GGA-PBEsol run on Al₂Co in P3̄m1 finished: direction-averaged ρλ = 8.717 10⁻¹⁶ Ω m², basal-plane ρλ = 9.367 10⁻¹⁶ Ω m², product of resistivity and electron mean free path along the c direction = 7.655 10⁻¹⁶ Ω m²